We ran Boltzmann equation in the hybrid HSE06 on GdO6SbTi in P312, no. 149 (temperature: 300) and found that its mean relative phonon linewidth at 300 K (BTE, HSE06) is 1.72 % and its wave-like tunneling fraction of κL at 300 K from the Boltzmann transport equation with HSE06 is 3.33 %.

When an AlSc3(20-21) slab in P63/mmc, no. 194 is calculated with r2SCAN, the work function Φ is 3.5 eV.

Measurements on CaCN2 (R-3m) find a formation enthalpy of -84 kcal/mol (298 K). When calcium carbodiimide (CaCN2) in R-3m, no. 166 is calculated with r2SCANh, the formation enthalpy is -1.0 eV per atom.

We ran r2SCAN+U on chromium antimonate (CrSbO4) in Cmmm, no. 65 and found that its maximum magnetic moment on an individual atom is 2.44 Bohr magnetons, its net magnetization is 0.00 T and its energy by which FM order is favored over the best competing order is -2 meV per magnetic atom.

When Ni3O6Tl in Cmcm, no. 63 is calculated with r2SCAN, the maximum magnetic moment on an individual atom is 0.80 Bohr magnetons, the net magnetization is 0.00 T and the energy by which FM order is favored over the best competing order is -3 meV per magnetic atom.

We ran derived from displacements and Berry phases for the dielectric response (r2SCAN) on Gd3O6Y in Ia-3, no. 206 and found that its average frequency of the IR-active modes is 293 cm-1.

We ran optB86b-vdW on CaCu2S2 in P-3m1, no. 164 and found that its volume is 17 Å^3/atom.

When AgCdGaTe3 in Cc, no. 9 (temperature: 600, bands: hse06, carriers: electrons, doping: 19) is calculated with strained cells' stresses (r2SCAN+rVV10), the longitudinal modulus used as AMSET input is 67 GPa.

When CaGaO(BO3) in Ccc2 is calculated with Boltzmann equation in the hybrid HSE06, the wave-like tunneling fraction of κL at 300 K from the Boltzmann transport equation with HSE06 is 12.98 %, the HSE06 Boltzmann-transport lattice thermal conductivity anisotropy (highest/lowest direction) at 300 K is 1.32, the HSE06 lattice thermal conductivity along the least conductive direction at 300 K is 3.09 W/m-K, the mean relative phonon linewidth at 300 K (BTE, HSE06) is 2.44 % and the direction-averaged lattice thermal conductivity κ_lat at 300 K from the HSE06 phonon BTE is 3.52 W/m-K.

We ran r2SCAN+U on AlCrO3 in R-3, no. 148 and found that its density is 4.63 g/cc and its energy above the lowest-energy combination of other phases is 12 meV atom⁻¹.

We ran r2SCAN+rVV10 on NSc2 in R-3m, no. 166 and found that its width of the photon-energy range with indefinite permittivity is 0.00 eV, its chroma is 20, its CIELAB lightness is 70, its colour coordinate a* is 1, its b* is 20 and its lowest of the three principal plasma energies is 2.06 eV.

We ran r2SCAN on NaScTe2 in R-3m, no. 166 and found that its volume is 29 Å^3/atom.